Simulation summary

With r²SCAN + T-matrix and Boltzmann transport, we obtain for an iodine substitutional on carbon in 4H-SiC [P6_3mc, no. 186] (4H phase, 1×10²⁰ cm⁻³ defects on C h sites, charge state +3, without free-carrier scattering) (remark: this method missed its lab check on dopants that give free carriers) a mean phonon-defect scattering rate at 2 THz (mass perturbation only) of 1.6 ns⁻¹, a mean phonon-defect scattering rate at 3 THz (mass perturbation only) of 13 ns⁻¹, a mean phonon-defect scattering rate at 4 THz (mass perturbation only) of 110 ns⁻¹, a mean phonon-defect scattering rate at 6 THz (mass perturbation only) of 270 ns⁻¹, a mean phonon-defect scattering rate at 8 THz (mass perturbation only) of 76 ns⁻¹ and a mean phonon-defect scattering rate at 12 THz (mass perturbation only) of 76 ns⁻¹.